DFT results

Compound; Case; Method; Remark; Shortest Al–Ru bond [Å]; max. Al-Ru bond distance [Å]; Length of the shortest aluminum–aluminum bond [Å]; Longest Al–Al bond [Å]; Al(surface)-B(adsorbate) bond distance [Å]
clean (110) surface of RuAl; "surface Al atom (bonded to 6 Ru and 4 Al, and to B of the adsorbate; level with the adsorbate-free surface's top heavy atom) beside intact adsorbed BH3, adsorbed at a surface density of 1.00 × 10¹⁴ per cm²"; r2SCAN+rVV10; partly dissociated, with a bond stretched by over 18%; 2.55; 2.60; 2.92; 2.98; 2.42